hybrid DFT (HSE06) run on hafnium zirconate (HfZrO4) (Pc), W-on-Hf substitution complexed with a Ga-on-Hf substitution, polar orthorhombic phase, Hf and Zr in alternate (001) planes, charge -2, spin 3/2, about C1 symmetry, nucleus: Zr with 7 O at 2.04 to 2.25 Å, 3.43 Å from the atom with the most spin (remark: hardly checked against measurements for such a metal; the isotropic part lacks core polarization) finished: ⁹¹Zr anisotropic hyperfine coupling constant b (A∥ = a + 2b) = 0.27 MHz